| Formula | Symmetry | experiment | Functional | Result |
|---|---|---|---|---|
| Ni12Zr2P7 | P-6, hexagonal | - | PBEsol+DMFT at 600 K with a fixed double counting | magnetic-ion contribution to the states at the poorer edge of the DMFT gap (0 if there is no gap or a wide band sets it) 0.00 % |
| tetragonal calcium titanate perovskite | - | CaTiO3 (orthorhombic perovskite, Pnma): smallest direct gap 3.5 eV (Gamma-Gamma, approximate) | HSE | calculated Eg (direct) 3.86 eV |